crystal & case & method & remark & result \\
\hline
bare AlN(10-10) & surface Al atom (bonded to 3 N, and to F of the adsorbate; level with the adsorbate-free surface's top heavy atom; one of 2 alike) beside reacted XeF2 (split into Xe (on Al) and 2 × F (on Al)), coverage 1.08 per nm² & r2SCAN ΔSCF on r2SCAN+rVV10 geometries & its lab check passed, but had no case like this; other products may be lower; less sure, as electrons probably drifted into a level that the hole pulls down & XPS chemical shift of Al 2p3/2 from the substrate component 0.55 eV; Al 2p3/2 XPS shift due to final-state effects, measured from the substrate's own peak 0.43 eV \\
am-Al2O3 with a surface OH concentration of 7.2 per nm² & surface Al atom (bonded to 4 O, and to N of the adsorbate; 1.8 Å below the adsorbate-free surface's top heavy atom) beside intact adsorbed Hf(NEtMe)4, coverage = 0.45/nm2 & r2SCAN ΔSCF on r2SCAN+rVV10 geometries & its lab check passed, but had no case like this; one small patch, and a learned potential made the glass; the surface is metastable, as it has a lower form; at best metastable, as a reacted form is lower & XPS chemical shift of Al 2p3/2 from the substrate component 0.22 eV; initial-state contribution to the Al 2p3/2 core-level shift relative to the substrate peak 0.33 eV; Al 2p3/2 XPS shift due to final-state effects, measured from the substrate's own peak -0.11 eV \\